First-principles data

formula	system	functional	remark	n-type SBH difference between polarization states (away from minus toward the electrode) [eV]
shorted metal-ferroelectric-metal structure of Pca2_1 Hf₀.₅Zr₀.₅O₂(001) with Ti-terminated TiN(111) as top and bottom electrodes	8 cation planes thick, ordered alloy, rock-salt TiN strained to fit the film, abrupt single-domain model, polarization counted from cubic fluorite, with Ta in place of the metal of the electrode's first plane at its top interface, at the bottom electrode	TASK on r²SCAN+rVV10 geometries	the same calculation in r2SCAN+rVV10 missed its lab check; includes any change in the interface's bonding	0.69